Calculated properties

An ordered monolayer of the alkene C12H7F17 (Si-H* + R-CH=CH2 → Si-CH2CH2R*, R = 1H,1H,2H,2H-perfluorodecyl) on Si(100)-(2×1), with one H on each dimer atom was studied in BEEF-vdW on rev-vdW-DF2 geometries (remark: not checked against measurements; a small difference, which magnifies errors), where its differential reaction energy per molecule from 2.26 to 3.38 molecules/nm² (negative = favorable) equals -2.3 eV.
Within rev-vdW-DF2//r2SCAN+rVV10, the reaction Ru(tmm)(CO)3 → Ru(tmm)(CO)2* + CO* (Ru(tmm)(CO)3 = tricarbonyl(trimethylenemethane)ruthenium) at a full inhibitor layer of acetic acid (bound by AcOH → C2H3O2* + ½ H2; 6.8 per nm²) on bare Co(0001) (1.47 nm² cell) (remark: not checked against measurements; a structure isn't fully relaxed; a surface atom is drawn up, over an unknown barrier; from a constrained structure, not a true saddle; the inhibitors move aside, over an unknown barrier) is found to have an ETS − E(separated reactants) of 3.12 eV, an activation energy from the adsorbed state of 3.53 eV and an inhibitor-induced shift in transition-state energy (inhibited minus uninhibited surface, each at its best site) of 5.52 eV.
the gas-phase dissociative electron attachment e⁻ + GeMe(NH2)2 → GeMe(NH2)⁻ + NH2 was studied in ωB97M-V//ωB97X-D3(BJ) (remark: not checked against measurements), where its thermochemical threshold at 0 K equals 1.92 eV.
Substitutional bismuth on the aluminum site in CuAu-ordered GaAlAs2 (P-4m2) (ordered alloy) was studied in r2SCAN with HSE06 band edges, where its zero-phonon line for hole capture in charge state 0 equals 0.94 eV, its E_rel (h⁺ capture at q = 0) equals 0.12 eV, its average vibrational quantum for hole capture by a center of charge 0 equals 28 meV, its S (Huang–Rhys, lower bound) for h⁺ capture at q = 0 equals 4.2, its classical barrier for nonradiative hole capture in charge state 0 equals 1.39 eV and its emission FWHM at 300 K for hole capture in charge state 0 equals 0.19 eV.